Computed values

Within r2SCAN+rVV10, KSi2N3 [C2] (spin-unpolarized) is found to have a volume of 12.7 Å³/atom.